Computed values

With r2SCAN, we obtain for interstitial S in NbAl3 (niobium trialuminide) [I4/mmm, no. 139] (ground-state configuration, S adjacent to 3 Al and 2 Nb) (remark: rough, from a coarse k-mesh) a relaxation volume of 25.9 Å3.

Calculations on those unreacted O-H bonds that were held in place (5 per cell) around the step O-H* + O-HfCl3* → (O)2HfCl2* + HCl (earlier: HfCl4 binds at O-H and loses Cl as HCl) on hydroxylated (0001) surface of hexagonal La2O3 with 10.0 OH groups per square nanometer (cell covering 1.2 square nanometres) with finite-field PBEsol (remark: not checked against measurements; one of several forms of this termination; each bond is taken as a local mode) yield a summed IR stretch intensity (before the step, E ⊥ surface) of 71 km/mol.

Calculations on the Si–Si complex (Si_As–Si_As) in zinc-blende gallium arsenide [F-43m, no. 216] (charge -1, spin 1/2, about C2v symmetry, nucleus: Ga with 1 Si at 2.38 Å and 3 As at 2.46 to 2.48 Å, 2.38 Å from the atom with the most spin, mean of 4 alike) with HSE06 (remark: probably depends on the cell's size; the isotropic part lacks core polarization) yield a smallest-magnitude principal value of the ⁶⁹Ga hyperfine tensor of -28.0 MHz, a ⁶⁹Ga A-tensor eigenvalue of intermediate magnitude of -28.5 MHz and a largest-magnitude principal value of the ⁶⁹Ga hyperfine tensor of -29.9 MHz.

With LAK on r²SCAN geometries, we obtain for an O atom (bonded to 3 Ga; 2.80 Å from the defect) at an O vacancy with one H 2.9 Å away (charge -1; as H on metal; the missing O was bonded to 3 Ga; the metals nearest to the vacant site are Ga at 1.5 Å, Ga at 1.6 Å, Ga at 2.1 Å, Ga at 3.1 Å and Ga at 3.5 Å) in amorphous Ga-Zn oxide (Ga:Zn = 5:1) (remark: such values missed their lab check; a learned potential made the glass; metals trap two of the electrons) a ¹⁷O NMR quadrupolar coupling parameter C_Q of 5.66 MHz.

Calculations on N on Se's site beside N on Se's site across the layer in free-standing monolayer 2H-MoSe2 with rev-vdW-DF2 yield a preferred charge state when the Fermi level lies at the middle of the band gap of 0.00 e.

With r²SCAN+rVV10, we obtain for a short-circuited TiN(111)/Al0.67Sc0.33N(0001)/TiN(111) capacitor with a wurtzite film and Ti-terminated electrodes (8 cation planes thick, ordered alloy with zigzag chains of the rarer cation, rock-salt TiN strained to fit the film, abrupt single-domain model, with Al in place of all the outermost cations at its top interface, polarized toward the top interface) (remark: not checked against measurements; the electrode is strained by up to 5.6%) a Φn(top interface) − Φn(stoichiometric top interface) of -0.07 eV.

Calculations on an O atom (neighbours Ga at 1.89 Å (which has 4 O), In at 2.08 Å (3 O), In at 2.17 Å (5 O); 3.21 Å from the defect) at an O vacancy holding one H (charge 0; as H on metal; the missing O was bonded to 2 In, 1 Ga and 1 Zn; nearest metals Ga at 1.8 Å, Zn at 2.0 Å, In at 2.3 Å, In at 3.6 Å and In at 3.7 Å) in amorphous InGaZnO4 (cooled at 270 K/ps) with r2SCAN (remark: not checked against measurements; a learned potential made the glass; this form is never the stable one in HSE06) yield a Fermi contact coupling A_iso of ¹⁷O of -67.6 MHz, a ¹⁷O hyperfine coupling Axx (smallest-magnitude principal value) of -55.0 MHz, a principal ¹⁷O HFCC (middle in magnitude) of -55.3 MHz and a largest-magnitude ¹⁷O A-tensor principal component of -92.5 MHz.

Calculations on Cu_2 on Cl-terminated Si(100)-(2×1), one Cl per dimer atom (unreacted on the surface) with PBEsol (remark: the same calculation in r2SCAN+rVV10 missed its lab check; an atom lies within the surface; rests on an intact structure that is metastable against reacting with the surface) yield a relative energy of the upright or heaped isomer with respect to the flat-lying isomer of -0.19 eV.